Computed values

Within HSE06 on r2SCAN geometries, an O atom (bonded to 1 Ga and 2 Zn; 3.51 Å from the defect) at an O vacancy (charge 0; the missing O was bonded to 4 Zn; nearest metals Zn at 1.6 Å, Zn at 1.8 Å, Zn at 1.8 Å, Zn at 2.9 Å and Zn at 3.1 Å) in non-crystalline In–Ga–Zn oxide with [In]:[Ga]:[Zn] = 1:3:6 (remark: such values missed their lab check; a learned potential made the glass) is found to have a quadrupole coupling C_Q of ¹⁷O of -3.00 MHz. aqueous-phase scission of the Si-N linkage of the cluster Si(NH2)(OH)2-N(SiH3)2 (model for Si3N4) by HO2⁻, keeping the anion's O-O bond unbroken (3 further explicit waters, etchant at 1 mol/L, associative path) was studied in B3LYP-D4/C-PCM (remark: this method missed its lab check; ωB97M-V's Si-N barriers are far below those from measured etch rates), where its Gibbs energy rise at 25 °C (between the two points that set ωB97M-V's barrier) equals 63.4 kJ/mol. Al(C2H5)3 adsorbed on Al/Ni-terminated NiAl(110) precovered with 1.2 iPr-amd per nm² (1.64 nm² cell, iPr-amd: N,N'-diisopropylacetamidinate) was studied in optB88-vdW//rev-vdW-DF2 (remark: the same calculation in rev-vdW-DF2 missed its lab check on clean surfaces; the layer rearranges into a higher form than its reference, and a lower one may exist), where its adsorption energy (negative if bound) equals -0.85 eV. Antisite As on the Ga sublattice (AsGa) in CuAu-type In0.5Ga0.5As (net spin 1 μB at charge +1 and 0 μB at charge 0) was studied in HSE06 + one-dimensional multiphonon theory (remark: other routes probably dominate; such values missed their lab check badly, and real capture can be far faster), where its direct multiphonon capture cross-section at 300 K (hole capture at charge 0) equals 9.2e-22 cm², its direct multiphonon capture cross-section at 150 K (hole capture at charge 0) equals 5.5e-24 cm², its direct multiphonon capture cross-section at 450 K (hole capture at charge 0) equals 1.8e-20 cm², its direct multiphonon capture coefficient at 300 K (hole capture at charge 0) equals 1.6e-14 cm³/s and its activation energy of the capture cross-section near 300 K (hole capture at charge 0) equals 0.20 eV. Within hybrid DFT (HSE06), an O vacancy with added N near the interface of amorphous HfO2 on amorphous InGaZn4O7 (0.2 Å into the amorphous HfO2 from interface 1) (remark: one site in one model; the defect moves or rebonds away from this site; a lower structure may be missing; the passivant doesn't stay bonded at the defect; a nearby site is lower; a lower state of another sort isn't counted; includes a wider rearrangement of the stack; not checked against measurements) is found to have a passivation reaction energy (negative if exothermic) exchanging atoms with N2 molecules (Fermi level at mid-gap of amorphous InGaZn4O7) of 0.87 eV and a passivation reaction energy (negative if exothermic) from NH3, releasing 3/2 H2 (Fermi level at mid-gap of amorphous InGaZn4O7) of 1.99 eV. Within binary-encounter-Bethe (BEB) theory on G0W0 levels//ωB97X-D3(BJ), gaseous GeF4(NCMe) (name: (acetonitrile)tetrafluorogermanium) (remark: not checked against measurements) is found to have a total electron-impact ionization cross section at 200 eV of 11.6 Å², a total electron-impact ionization cross section at 500 eV of 7.40 Å² and a total electron-impact ionization cross section at 1000 eV of 4.65 Å². Within optB88-vdW//rev-vdW-DF2, CH2CH2OH on Rh(111) in the presence of preadsorbed EtCp (1.9 ligands/nm²) (1.57 nm² cell) (remark: the same calculation in rev-vdW-DF2 missed its lab check on clean surfaces; the clean surface's cell may differ in width) is found to have a change in adsorption energy from the clean surface (positive if weaker) of 0.13 eV. The P–vacancy complex (PSi–VSi) in 3C-silicon carbide (3C polytype, charge 0, spin 3/2, about Cs symmetry, nucleus: C with 3 Si at 1.84 Å, with the most spin) was studied in hybrid DFT (HSE06), where its principal ¹³C hyperfine value (smallest in size) equals 21.8 MHz, its principal ¹³C hyperfine value (middle in size) equals 21.8 MHz, its principal ¹³C hyperfine value (largest in size) equals 80.7 MHz and its core-polarization part of the isotropic ¹³C hyperfine coupling equals -22.6 MHz. Within PBEsol ΔSCF on r2SCAN+rVV10 geometries, a surface Hf atom (bonded to 6 O, and to I of the adsorbate; 3.2 Å below the adsorbate-free surface's top heavy atom) beside reacted SiI4 (split into I3Si (on O) and I (on Hf)) on OH-terminated amorphous HfO2 (6.7 OH nm⁻²) (coverage 0.84 per nm²) (remark: its lab check passed, but had no case like this; one small patch, and a learned potential made the glass; its calibration, in a metal, may not carry over; other products may be lower; less sure for a transition metal in a compound) is found to have a core-level Hf 4f7/2 binding energy (from the vacuum level of the adsorbate-free surface, calibrated to one measured line) of 20.46 eV. A Zn atom (bonded to 4 O; 3.66 Å from the defect) (the lower in coupling of 2 such) at an O vacancy holding one H (charge -1; as H on metal; the missing O was bonded to 1 In and 2 Zn; nearest metals Zn at 1.7 Å, Zn at 1.9 Å, In at 2.1 Å, Zn at 3.3 Å and Zn at 3.5 Å) in In-Zn-O in the amorphous phase (In:Zn at. ratio 1:1) was studied in LAK on r2SCAN geometries (remark: such values missed their lab check; a learned potential made the glass; it may ionize in a larger cell; metals trap two of the electrons, and in HSE06 such forms are almost never as stable as charge +1), where its quadrupole coupling C_Q of ⁶⁷Zn equals -20.6 MHz. Within DFT (PBEsol), La–K co-substituted CaTiO3 perovskite, 1 La + 1 K on Ca sites in a 8-f.u. cell (lowest arrangement found, stress-free, space group R3, pseudocubic axes a ≤ b ≤ c) (remark: not checked against measurements) is found to have a lattice constant a of 3.839 Å, a lattice constant b of 3.839 Å, a lattice constant c of 3.839 Å and a volume per formula unit of 56.58 Å³. Within hybrid DFT (HSE06), the N–Nb complex (NO–NbZr) in monoclinic zirconia (space group P2_1/c) (charge -1, spin 1/2, on the O site with 4 Zr at a mean 2.21 Å, about C1 symmetry, nucleus: Zr with 6 O at 2.07 to 2.31 Å and 1 N at 2.19 Å, 3.34 Å from the atom with the most spin) (remark: hardly checked against measurements for such a metal; the isotropic part lacks core polarization) is found to have an axial ⁹¹Zr hyperfine coupling b (A∥ = a + 2b) of -0.96 MHz. Within RPBE, a single Pd adatom on clean TiC(100) (remark: the same calculation in r2SCAN+rVV10 missed its lab check on barriers) is found to have a hopping diffusion barrier in the easiest direction of 0.269 eV. Within DFT (r2SCAN), the interstitial-interstitial C–H complex in molybdenum (space group Im-3m) (108-site supercell, 3.92 Å apart, sharing 1 host neighbour, C beside 6 Mo, H beside 4 Mo) is found to have a change in the relaxation volume on pairing of -0.1 Å³, a largest displacement of a host atom of 0.38 Å, a Bader charge of C of -1.50 e, a shortest C-Mo distance of 1.96 Å, a Bader charge of H of -0.54 e and a shortest H-Mo distance of 1.84 Å. A Ca-for-Al substitution (CaAl) in aluminum nitride (charge +1, spin 1, about Cs symmetry, nucleus: Al with 4 N at 1.85 to 1.94 Å, 1.94 Å from the atom with the most spin, mean of 2 alike) was studied in hybrid DFT (HSE06), where its quadrupole coupling eQVzz/h of ²⁷Al equals 9.41 MHz, its field-gradient asymmetry η equals 0.44, its net spin on the atom (in its Voronoi cell) equals -0.002 electrons, its net s spin on the atom (in its PAW sphere) equals -0.003 electrons, its net p spin on the atom (in its PAW sphere) equals -0.005 electrons and its net d spin on the atom (in its PAW sphere) equals 0.003 electrons. one additional F atom incorporated in an amorphous TaN matrix (mean over cells) was studied in DFT (r2SCAN) (remark: not checked against measurements; a most stable site has a host atom moved to another place, and a lower one may have been missed; an unconverged hop may be higher; leaves out a cell with no converged saddle; a learned potential made the glass), where its zero-point correction to the activation energy of diffusion equals 0.00 eV.